First-principles data

Formula	Symmetry	Case	lab value	Functional	Remark	Result
SiC	P3m1	-	SiC (3C, F-43m): smallest direct gap = 5.8 eV (X5v-X1c critical point transition, assigned with band calculation, reflectivity)	hybrid DFT (HSE06)	-	theoretical smallest valence-to-conduction band gap at the same k-point 3.349 eV
TaVC2	No. 187	-	-	DFT (PBEsol)	-	ρ_calc 10.39 g/cm3; mean nearest-neighbor separation 2.152 Å; unit-cell parameter a 2.931 Å; lattice constant c 5.494 Å; average distance from the V site to its 6 nearest neighbors 2.124 Å
fluorite-type CoSi2	Fm-3m	+2% uniaxial strain along [110], other dimensions held	-	DFT (r2SCAN)	-	lowest zone-center optical phonon frequency (negative if imaginary) 315.5 cm-1; electron-phonon coupling strength λ 0.405; electronic mean free path at T = 300 K 10.35 nm
L10 NiCu	No. 123	-	-	PET-OMAD-S (machine-learned potential)	without LO-TO splitting	highest optical phonon frequency at Γ 286 cm-1